Computed values

Formula	Symmetry	Theory	Remark	Formation energy per atom [eV per atom]
hexagonal MgZnPb	P6_3/mmc, no. 194	HSE06 hybrid DFT	-	0.1
trigonal Si3NbHf2N6	P3m1, no. 156	MACE-MPA-0 (machine-learned potential)	-	-0.7
hexagonal HgZnSSe	P6_3mc, no. 186	DFT (PBEsol)	-	-0.4
tetragonal AgCuPS4	I-4, no. 82	r2SCAN meta-GGA	doubtful: it includes the strain energy of another functional's geometry	-0.3